We ran PBEsol+DMFT on the (111) Ti2Co6B surface (space group Fm-3m, cubic) (4.2 Å thick) and found that its largest lasting moment of a d shell in the paramagnet is 0.567 μB, its largest instantaneous moment of a d shell is 1.610 μB and its mass enhancement of the quasiparticles is 1.929.
We ran DFT-HSE06 on the (11-20) ordered Ba0.5Ca0.5AgZn surface (space group P-3m1, trigonal) (4.7 Å thick) and found that its calculated band gap is 0.00 eV.